{"formula": "Li3MnAmN3", "sg": "R-3", "xc": "r2SCAN shifted to the HSE06 gap", "ordinary refractive index at 589 nm": 2.39, "refractive index for 589 nm light polarised parallel to the c-axis": 3.12}
{"formula": "Ba1 Ni1 P2 Ru1", "sg": "No. 119", "xc": "r2SCAN", "CIELAB lightness": 69, "CIELAB a* (+ red, − green)": 5, "yellowness (b*)": 5, "C*ab": 7}
{"formula": "In3 Se8 U1 Y3", "sg": "No. 166", "xc": "r2SCAN+rVV10", "main component Vzz of the EFG tensor at Y [×10²¹ V/m²]": 1.25, "asymmetry parameter η of the Y EFG tensor": 0.02, "main component Vzz of the EFG tensor at In [×10²¹ V/m²]": -2.14, "asymmetry parameter η of the In EFG tensor": 0.11, "size of the In NMR quadrupolar coupling CQ [MHz]": 40.0, "highest-frequency In NQR line [MHz]": 6.66}
{"formula": "Ba2Pt3AgZn4", "sg": "P-4m2", "xc": "r2SCAN", "stiffness coefficient c11 [GPa]": 119, "stiffness coefficient c12 [GPa]": 45.3, "stiffness coefficient c13 [GPa]": 74.6, "stiffness coefficient c33 [GPa]": 111, "stiffness coefficient c44 [GPa]": 26.4, "stiffness coefficient c66 [GPa]": 13.4}
{"formula": "TaIrSe4", "sg": "Cm", "xc": "r2SCAN+rVV10", "average Ir Bader charge [e]": 0.08, "average Ta Bader charge [e]": 1.84, "average Se Bader charge [e]": -0.48}
{"formula": "CaNbVO6", "sg": "P-31c", "xc": "r2SCAN shifted to the HSE06 gap", "n∞": 2.26, "ion-clamped dielectric constant": 5.11, "n(589 nm)": 2.38, "birefringence Δn at long wavelengths": 0.228, "Δn(589 nm)": 0.278, "Abbe number": 13}
{"formula": "Co1 Ir3", "sg": "No. 12", "xc": "r2SCAN", "Co 3d partial density of states at the Fermi level per eV per Co atom": 1.02, "Ir 5d partial density of states at the Fermi level per eV per Ir atom": 0.66}
{"formula": "Ba2 Ce1 O6 Pb1", "sg": "No. 148", "xc": "r2SCAN", "volume [Å³ per atom]": 16}